Sr2SnS4 (Ama2), +2.4% biaxial strain in the (010) plane by HSE06@PBE → calculated band gap 3.4 eV
α-lithia, (111) in-plane biaxial strain of +2%, no out-of-plane cell relaxation by LAK (remark: doubtful) → lowest optical phonon at the zone centre (negative if imaginary) 344.5 cm⁻¹
WReSe4 (No. 187) by PBE+D3(BJ) → net magnetic moment 0.0 μB/atom
CsCl-type lithium auride, shear strain of +4.5% between the [001] and [110] directions by r2SCAN+rVV10 (remark: doubtful) → mean Fermi velocity 9.480 10⁵ m/s
L12 Pt3Al, -1.6% (001) biaxial strain by MEAM (force field) → energy relative to the unstrained cell 6.903 meV/atom, mean in-plane stress, positive in tension -4.972 GPa
CSiO4 (No. 82) by DFT (PBE) (remark: without LO-TO splitting) → highest zone-center phonon frequency 1072 cm-1
CdMn2ZnTe4 (No. 8) by MACE-MPA-0 (machine-learned potential) → bulk modulus 39 GPa
tetragonal rutile stannic oxide, -1% (001) biaxial strain by DFT (PBEsol) → strain normal to the (001) plane 0.741 %
ScPb2NbO6 (No. 38), -1.5% (001) biaxial strain by MS2 (remark: doubtful) → mean electron effective mass 0.35 m_e
Pd2SbHg (No. 225) by DFT-LDA (remark: doubtful) → mean Fermi velocity 7.799 10⁵ m/s
AuBSe2 (No. 156) by DFT (PBEsol) → formation energy 0.2 eV/atom
Fe2SbTe (No. 187), uniaxial strain ε = -0.8% along [0001] by DFT (PBEsol) → mean transverse strain 0.251 %
Mo3Ni (No. 221) by DFT-LDA → formation energy 0.1 eV/atom
In2AlAsSb2 (No. 156), under 6 GPa pressure by DFT-LDA → volume 27 Å³/atom
YPbPI2 (No. 187), under 2 GPa pressure by PET-OMAD-S+D3(BJ) (machine-learned potential) (remark: without LO-TO splitting) → highest zone-center phonon frequency 397 cm-1
CdIn2Se2Te2 (No. 5), uniaxial strain ε = +1.5% along [100] by SevenNet-l3i5 (machine-learned potential) → energy relative to the unstrained cell 0.964 meV/atom, uniaxial stress, positive in tension 0.591 GPa